{"formula": "V_O plus 2 N replacing 2 neighboring O, near the a-SiO2/a-InGaZnO4 heterointerface", "case": "distance from interface 1 into the amorphous InGaZnO4: 1.3 Å", "xc": "r2SCAN", "remark": "one site in one model; one charge is only metastable; the same calculation in HSE06 missed its lab check", "E(0/-2) − E_V, with E_V of amorphous InGaZnO4 [eV]": 2.57}
{"formula": "a-Al2O3/a-InGaZnO4 interface with a nearby oxygen vacancy", "case": "distance from interface 1 into the amorphous Al2O3: 5.1 Å", "xc": "HISS", "remark": "one site in one model; one charge is only metastable; a nearby site is lower; a lower state of another sort isn't counted; a lower structure may be missing; the same calculation in HSE06 missed its lab check", "E(+2/+1) − E_V, with E_V of amorphous InGaZnO4 [eV]": 4.19, "E(+2/0) − E_V, with E_V of amorphous InGaZnO4 [eV]": 4.12}